First-principles data

At the GGA-PBEsol level, Cr$_{2}$FeCo$_{3}$Ga$_{2}$C$_{2}$ (#69) shows an energy of mixing from CrCo2GaC and CrFe2GaC in the P4/mmm structure of 1.506 meV/atom, a Poisson's ratio (Hill average) of 0.279, a longitudinal speed of sound in a polycrystal of 6.737 km/s, a transverse speed of sound in a polycrystal of 3.732 km/s and an elastic Debye temperature of 563.8 K.